We ran DFT-r2SCAN on Si substituting for P in SrSnP2O8 in C2/m (1 in 6) and found that its cell spin magnetic moment is 1 μ_B and its largest atomic spin magnetic moment is 0.651 μ_B.

We ran WC on a neutral Li vacancy in KLi2F3 in I4/mmm (54-atom cell) and found that its cell spin magnetic moment is 1 μ_B and its largest atomic spin magnetic moment is 0.115 μ_B.

We ran r2SCAN+rVV10 on Ir substituting for Si (IrSi) in ε-FeSi in P2_13 (6.25% Ir substitution) (remark: doubtful: the moment doesn't fit the electron count, so bands are partly filled on this k-mesh) and found that its cell spin magnetic moment is 22.5 μ_B and its largest atomic spin magnetic moment is 2.360 μ_B.

We ran DFT-r2SCAN on N substituting for O in Li6UO6 in R-3m (1 in 24) and found that its cell spin magnetic moment is 1 μ_B and its largest atomic spin magnetic moment is 0.474 μ_B.

We ran DFT-PBEsol on N substituting for O (next to 2 Sc and 1 Ta) in Sc2TaNbO8 in Immm (4.17% N) and found that its cell spin magnetic moment is 0.999 μ_B and its largest atomic spin magnetic moment is 0.482 μ_B.

When As substituting for O (AsO) (5-fold site) in LaFeO3 in Pnma (1 out of 24) is calculated with DFT-HSE06, the cell spin magnetic moment is 31 μ_B and the largest atomic spin magnetic moment is 4.117 μ_B.

We ran HLE17 on a neutral F monovacancy (VF) in RuGaF6 in R-3 (cell size N_atoms = 32) and found that its cell spin magnetic moment is 5 μ_B and its largest atomic spin magnetic moment is 1.873 μ_B.

We ran mTASK on Ga substituting for Te in Cs2TeO3 in P3 (1 in 6) and found that its cell spin magnetic moment is 1 μ_B and its largest atomic spin magnetic moment is 0.320 μ_B.

We ran DFT-PBEsol on P substituting for Se in a sheet of HfPtS3Se (16.7% P) and found that its cell spin magnetic moment is 1 μ_B and its largest atomic spin magnetic moment is 0.353 μ_B.

We ran DFT-r2SCAN on a neutral O vacancy in BaOsCoO6 in P312 (27-atom cell) (remark: doubtful) and found that its cell spin magnetic moment is 1 μ_B and its largest atomic spin magnetic moment is 1.054 μ_B.

We ran r2SCAN+D3(BJ) on W substituting for As (WAs) in H6AsNO4 in I-42d (1 out of 4) and found that its cell spin magnetic moment is 1 μ_B.

When Cr substituting for Bi (CrBi) (site 1 of 2) in BiTaO4 in P-1 (1 out of 4) is calculated with TASK, the cell spin magnetic moment is 3.001 μ_B.

We ran DFT-PBEsol on Ru substituting for Zr (RuZr) in ZrGeO4 in C2/c (1 out of 4) (remark: doubtful: it relaxed to a cell whose proportions differ from the given one's by over 8%) and found that its cell spin magnetic moment is 1.999 μ_B and its largest atomic spin magnetic moment is 1.434 μ_B.

We ran HISS on Au substituting for Cd (AuCd) (site 1 of 7) in Cd7HgSe7Te in P3m1 (1 out of 21) (remark: doubtful) and found that its cell spin magnetic moment is 0.000 μ_B and its largest atomic spin magnetic moment is 0.054 μ_B.

When neutral interstitial F (F_{i}) in RbGeSbBr6 in P312 (cell size N_atoms = 27) is calculated with DFT-r2SCAN (remark: doubtful), the cell spin magnetic moment is 1 μ_B.

We ran DFT-HSE06 on Co substituting for Cr (CoCr) (12-fold site) in LaCrOSe2 in C2/m (1 out of 6) and found that its cell spin magnetic moment is 15.5 μ_B and its largest atomic spin magnetic moment is 3.129 μ_B.

When Cr substituting for Si (CrSi) in Cu2HgSiS4 in Pmn2_1 (1 out of 4) is calculated with DFT-PBEsol, the cell spin magnetic moment is 2 μ_B and the largest atomic spin magnetic moment is 1.824 μ_B.

We ran PBEsol+SOC on Mo substituting for Ti (MoTi) in antiferrodistortive SrTiO3 (1 out of 8) (remark: doubtful) and found that its cell spin magnetic moment is 0.438 μ_B, its largest atomic spin magnetic moment is 0.286 μ_B and its maximum absolute site-resolved orbital moment m_orb is 0.118 μ_B.

We ran DFT-r2SCAN on a neutral Na monovacancy (VNa) in NaFe2BiO6 in R3 (cell size N_atoms = 40) and found that its cell spin magnetic moment is 31 μ_B and its largest atomic spin magnetic moment is 3.402 μ_B.

When a neutral Cl monovacancy (VCl) (site 2 of 3) in a sheet of Nb3TeCl7 (cell size N_atoms = 33) is calculated with DFT-HSE06, the cell spin magnetic moment is 1 μ_B.

We ran r2SCAN+D3(BJ) on Zr substituting for Sc (ZrSc) in a sheet of ScSe2 (1 out of 12) and found that its cell spin magnetic moment is 1 μ_B and its largest atomic spin magnetic moment is 0.356 μ_B.

We ran r2SCAN+rVV10 on Cu substituting for Zn (CuZn) (site 5 of 5) in MgZn7SSe7 in Cm (14.3% Cu substitution) (remark: doubtful) and found that its cell spin magnetic moment is 0.497 μ_B and its largest atomic spin magnetic moment is 0.182 μ_B.

When Cu substituting for Ge (CuGe) in GeS2 in P4_2/nmc (1 out of 8) is calculated with r2SCAN+D3(BJ) (remark: doubtful: the moment doesn't fit the electron count, so bands are partly filled on this k-mesh), the cell spin magnetic moment is 1.444 μ_B and the largest atomic spin magnetic moment is 0.226 μ_B.

When Cs substituting for Ba (CsBa) in orthorhombic BaTiO3 (1 out of 8) is calculated with DFT-PBEsol (remark: doubtful), the cell spin magnetic moment is 0.307 μ_B and the largest atomic spin magnetic moment is 0.021 μ_B.